Task: estimate the HSEsol result for orthorhombic K3SbS4.
Answer: maximum phonon frequency at Γ with the non-analytical term correction 404 cm^-1

Task: estimate the HSE06+D3 result for scheelite SrWO4.
Answer: maximum phonon frequency at Γ with the non-analytical term correction 964 cm^-1

Task: estimate the PBE+D3 result for rock salt BaO in Fm-3m, cubic.
Answer: maximum phonon frequency at Γ with the non-analytical term correction 393 cm^-1 and long-wavelength LO phonon frequency ωLO 393 cm^-1
In the lab, it shows a zone-centre LO phonon of 425 cm⁻¹ (cubic).

Task: estimate the revPBE+D3 result for rock salt EuS in Fm-3m, cubic (remark: the same as without the splitting, since it is a metal in revPBE+D3).
Answer: maximum phonon frequency at Γ with the non-analytical term correction 220 cm^-1
In the lab, it shows a zone-centre LO phonon of 278 cm⁻¹ (cubic, 2 K, IR measurement).

Task: estimate the HSE06 hybrid DFT result for Mg2Si in Fm-3m.
Answer: maximum phonon frequency at Γ with the non-analytical term correction 354 cm^-1 and long-wavelength LO phonon frequency ωLO 354 cm^-1
As measured, it has a zone-centre LO phonon of 350 cm⁻¹ (300 K, free-carrier Drude term subtracted, dispersive Fourier reflection spectroscopy).

Q: What does PBE+D3 give for LiF in Fm-3m, cubic?
A: The maximum phonon frequency at Γ with the non-analytical term correction is 646 cm^-1 and the long-wavelength LO phonon frequency ωLO is 646 cm^-1.
As measured, LiF (Fm-3m) has a zone-centre LO phonon of 663 cm⁻¹ (rock-salt, far-IR reflectance).

Q: What does DFT (PBE) give for Ag2MoO4 in Fd-3m, cubic?
A: The maximum phonon frequency at Γ with the non-analytical term correction is 832 cm^-1.

Q: What does BEEF-vdW give for Nb2CAs MAX phase (remark: the same as without the splitting, since it is a metal in BEEF-vdW)?
A: The maximum phonon frequency at Γ with the non-analytical term correction is 597 cm^-1.

Task: estimate the r²SCAN+D4 result for spinel ZnCo2O4.
Answer: maximum phonon frequency at Γ with the non-analytical term correction 730 cm^-1

Task: estimate the DFT (PBEsol) result for magnetite (Fe3O4) in Fd-3m (remark: the same as without the splitting, since it is a metal in PBEsol).
Answer: maximum phonon frequency at Γ with the non-analytical term correction 624 cm^-1

Task: estimate the optB88-vdW result for tenorite (CuO) (remark: the same as without the splitting, since it is a metal in optB88-vdW).
Answer: maximum phonon frequency at Γ with the non-analytical term correction 521 cm^-1

Task: estimate the r²SCAN+D4 result for cubic spinel CdCr2O4 (remark: with HSE06's ε∞).
Answer: maximum phonon frequency at Γ with the non-analytical term correction 697 cm^-1

Task: estimate the revPBE+D3 result for fluorite EuF2 (remark: the same as without the splitting, since it is a metal in revPBE+D3).
Answer: maximum phonon frequency at Γ with the non-analytical term correction 271 cm^-1
In the lab, EuF2 (Fm-3m) shows a zone-centre LO phonon of 347 cm⁻¹ (fluorite, 298 K).

Task: estimate the rev-vdW-DF2 result for honeycomb Na2IrO3 (remark: the same as without the splitting, since it is a metal in rev-vdW-DF2).
Answer: maximum phonon frequency at Γ with the non-analytical term correction 530 cm^-1

Q: What does DFT-LDA give for KLuW2O8 in C2/c?
A: The maximum phonon frequency at Γ with the non-analytical term correction is 941 cm^-1.

Task: estimate the DFT (PBEsol) result for anosovite-type Ta3N5.
Answer: maximum phonon frequency at Γ with the non-analytical term correction 934 cm^-1

Q: What does PBEsol, harmonic, on the crystal relaxed again in that give for BaMnO3 in P63mc, hexagonal?
A: The maximum phonon frequency at Γ with the non-analytical term correction is 678 cm^-1.

Task: estimate the HSE06 hybrid DFT result for Bi2Mo2O9 in P21/c, monoclinic.
Answer: maximum phonon frequency at Γ with the non-analytical term correction 973 cm^-1

Task: estimate the revPBE+D3 result for monoclinic LaVO4.
Answer: maximum phonon frequency at Γ with the non-analytical term correction 915 cm^-1

Task: estimate the r²SCAN+rVV10 result for K2CrO4 in Pnma, orthorhombic.
Answer: maximum phonon frequency at Γ with the non-analytical term correction 992 cm^-1

Task: estimate the LAK result for hcp Mg in P63/mmc, hexagonal (remark: the same as without the splitting, since it has no polar mode).
Answer: maximum phonon frequency at Γ with the non-analytical term correction 261 cm^-1

Task: estimate the PBEsol, harmonic, on the crystal relaxed again in that result for wolframite-type MgWO4.
Answer: maximum phonon frequency at Γ with the non-analytical term correction 904 cm^-1

Task: estimate the B3LYP result for SbSeI in Pnma, orthorhombic (remark: it relaxed far from the starting structure).
Answer: maximum phonon frequency at Γ with the non-analytical term correction 228 cm^-1

Q: What does DFT (PBEsol) give for wurtzite AlN in P63mc, hexagonal?
A: The maximum phonon frequency at Γ with the non-analytical term correction is 895 cm^-1.
Measurements on it find a zone-centre LO phonon of 890 cm⁻¹ (hexagonal, single crystal, A1, infrared spectroscopy).